Simulation summary

| compound | symmetry | system | theory | remark | result |
|---|---|---|---|---|---|
| β-Si3N4(0001) terminated with 6.0 NH2 and 6.0 NH groups per nm² | - | reaction N-H* + SiH2I2 → N-SiH2I* + HI (first ligand exchange), 1.50 nm² simulation cell | transition-state theory on HSE06-D3(BJ)//r²SCAN+rVV10 | r2SCAN+rVV10 missed its lab check on barriers; the products lie above the transition state | log10 of the gas-surface reaction rate in s⁻¹ per free site at a reactant gas pressure of 1 Torr and 300 °C 4.2; log10 of the gas-surface reaction rate in s⁻¹ per free site at a reactant gas pressure of 1 Torr and 400 °C 3.5; common logarithm of the rate constant in s⁻¹ for the adsorbed reactant to cross the barrier at 100 °C 9.1; common logarithm of the rate constant in s⁻¹ for the adsorbed reactant to cross the barrier at 200 °C 9.8; common logarithm of the rate constant in s⁻¹ for the adsorbed reactant to cross the barrier at 300 °C 10.2; common logarithm of the rate constant in s⁻¹ for the adsorbed reactant to cross the barrier at 400 °C 10.5 |
| substitutional N on the O site in amorphous Ga-Zn-O (Ga:Zn = 1:1) | - | O site with bonds to Ga (1.83, 1.84 Å) and Zn (1.98 Å) before defect formation, εF at the CBM, μ = ½E(N2) and ½E(O2) | r²SCAN | a learned potential made the glass; not checked against measurements, and a related check on crystals missed; a single hole may be bound too weakly; one site in one model | energy required to form the defect in charge state 0 4.43 eV |
| bare Mo(110) | - | reaction Mo(NMe2)4 → C8H23MoN4* + H* (by C-H scission; Mo(NMe2)4 = tetrakis(dimethylamido)molybdenum) at a full inhibitor layer of (dimethylamino)trimethylsilane (bound by SiMe3(NMe2) → SiC5H14N* + ½ H2; 2.0 per nm²), 1.54 nm² cell, gas at 10 Pa | transition-state theory on r²SCAN+rVV10 | not checked against measurements; assumes that the H is carried off; with estimated vibrations | log10 of the net rate per site in s⁻¹ at 150 °C, for this reaction in the absence of competing ones -12.5; log10 of the net rate per site in s⁻¹ at 250 °C, for this reaction in the absence of competing ones -11.1; log10 of the net rate per site in s⁻¹ at 350 °C, for this reaction in the absence of competing ones -10.2 |
| bare W(110) slab | - | Cl atom (bonded to H, and to W of the surface) of intact adsorbed HCl, surface concentration Γ = 0.88 nm⁻² | r²SCAN ΔSCF on r²SCAN+rVV10 geometries | its lab check passed, but had no case like this; at best metastable, as a reacted form is lower | Cl 2p3/2 XPS peak position on a Fermi-referenced binding-energy scale calibrated with one measured line 200.75 eV |
| 75% Zr-substituted polar orthorhombic HfO2 (Pca21) with layer-by-layer dopant filling of adjacent cation planes normal to b | - | free of stress, Zr24Hf8O64 per cell, coherent 180° polarization switching through the tetragonal (t) phase | r²SCAN+rVV10 | - | saddle-point volume per cation site 33.77 Å3; theoretical band gap (at the transition state) 4.76 eV |
| α-quartz SiO2 | #154 | Ge_Si–Sn_Si center, charge 0, atom: Sn with 4 O at 1.91 to 1.92 Å, part of the defect | PBEsol ΔSCF on r²SCAN geometries | such values missed their lab check, which had only other elements | Sn 3d core-level shift with respect to Sn_Si in the 0 charge state -0.05 eV |
| borosilicate glass with four B to 15 Si (modelled as Si30B8O72) | - | reaction Si-O + HF → Si-F + H-O of one molecule with one Si-O bond, at one 1.63 Å bond picked as typical, with the attacked Si bonded to 4 O, and the leaving O to 2 Si at an angle of 126° to the bond, before the molecule comes | r²SCAN+rVV10 | the glass is a bond-switching model | net Bader charge of the silicon atom under attack 3.26 e; QTAIM charge of the leaving O atom -1.63 e |
| m-HfO2 | - | Ag_i center, N↑ − N↓ equivalent to 1 μB at q = 0 and 0 μB at q = -1 | r²SCAN + one-dimensional multiphonon theory with HSE06 coupling | one charge is never the lowest (negative U); near or past the s-wave limit, so it only shows fast capture; such values missed their lab check badly, and real capture can be far faster | σn(T = 300 K) for direct multiphonon capture of an electron at a defect of charge 0 3.9e-13 cm² |